{"formula": "a shorted capacitor of polar (Pca21) Hf0.5Zr0.5O2 (001) on Ti-ended TiN(111) and under Ta(110)", "case": "8 cation planes thick, ordered alloy, rock-salt TiN and bcc Ta strained to fit the film, abrupt single-domain model, polarization counted from cubic fluorite", "xc": "r²SCAN+rVV10", "remark": "not checked against measurements; such voltages were far off in lab checks, mostly with the wrong sign", "built-in voltage Vbi (top minus bottom electron barrier, D = 0) [V]": 0.68}
{"formula": "(001)-oriented polar orthorhombic Hf0.5Zr0.5O2 (space group Pca2_1) between short-circuited (110)-oriented tungsten electrodes", "case": "8 cation planes thick, ordered alloy, bcc W strained to fit the film, abrupt single-domain model, polarization counted from cubic fluorite, with 1 O removed for each outermost cation at its top interface", "xc": "LDA on r²SCAN+rVV10 geometries", "remark": "not checked against measurements; such voltages were far off in lab checks, mostly with the wrong sign", "built-in voltage Vbi (top minus bottom electron barrier, D = 0) [V]": -0.66}
{"formula": "short-circuited Rh/PbTiO3/Rh heterostructure (tetragonal P4mm film, all layers (001)-oriented)", "case": "N = 16 cation planes, terminations TiO2 (bottom) and PbO (top), Rh electrodes, fcc, in-plane lattice set by the film, sharp interfaces, single domain", "xc": "TASK on r²SCAN+rVV10 geometries", "remark": "not checked against measurements; carriers spilled into the film in r2SCAN+rVV10, so barriers and fields reflect a pinned band edge, not the interface; such voltages were far off in lab checks, mostly with the wrong sign", "built-in voltage Vbi (top minus bottom electron barrier, D = 0) [V]": 0.88}
{"formula": "short-circuited Pt/BaTiO3/Pt heterostructure (tetragonal P4mm film, all layers (001)-oriented)", "case": "BaO-terminated, 17 cation planes thick, fcc Pt electrodes lattice-matched to the film, sharp monodomain model, top interface's terminal cations fully replaced by Sr", "xc": "r²SCAN+rVV10", "remark": "not checked against measurements; such voltages were far off in lab checks, mostly with the wrong sign", "built-in voltage Vbi (top minus bottom electron barrier, D = 0) [V]": -0.19}
{"formula": "shorted capacitor of wurtzite Al0.67Sc0.33N (0001) on Al(111) and under Ru(0001)", "case": "8 cation planes thick, ordered alloy with zigzag chains of the rarer cation, fcc Al and hcp Ru strained to fit the film, abrupt single-domain model", "xc": "LDA on r²SCAN+rVV10 geometries", "remark": "not checked against measurements; an electrode reconstructed; such voltages were far off in lab checks, mostly with the wrong sign", "built-in voltage Vbi (top minus bottom electron barrier, D = 0) [V]": 0.50}
{"formula": "(111)-oriented polar orthorhombic Hf0.5Zr0.5O2 (space group Pca2_1) between short-circuited (0001)-oriented ruthenium electrodes", "case": "6 cation planes thick, ordered alloy, hcp Ru strained to fit the film, abrupt single-domain model, polarization counted from cubic fluorite, with In in place of all the outermost cations and 1/2 O removed for each outermost cation at its top interface", "xc": "r²SCAN+rVV10", "remark": "not checked against measurements; such voltages were far off in lab checks, mostly with the wrong sign", "built-in voltage Vbi (top minus bottom electron barrier, D = 0) [V]": 0.78}
{"formula": "FE PbZr0.5Ti0.5O3 (tetragonal, P4mm, (001) orientation) between the Ni-terminated faces of two NiAl(001) electrodes shorted together", "case": "16 cation planes thick, ending in (Zr,Ti)O2 below and PbO above, ordered alloy, CsCl-type NiAl strained to fit the film, abrupt single-domain model", "xc": "LDA on r²SCAN+rVV10 geometries", "remark": "not checked against measurements; carriers spilled into the film in r2SCAN+rVV10, so barriers and fields reflect a pinned band edge, not the interface; such voltages were far off in lab checks, mostly with the wrong sign", "built-in voltage Vbi (top minus bottom electron barrier, D = 0) [V]": 0.59}